Calculated properties

| Formula | Symmetry | Case | Functional | Result |
|---|---|---|---|---|
| C54 TiGe2 | Fddd | +1% biaxial strain in the (001) plane, other dimensions held | optB86b-vdW | density of states N(E) averaged over approximately EF ± 0.2 eV 0.376 states/eV per atom; strain energy per atom 2.320 meV per atom; average of the two in-plane principal stresses (tension taken as positive) 2.374 GPa |
| Fr2Na3Br5 | C2/m | - | HSE06 | theoretical band gap Eg 4.89 eV |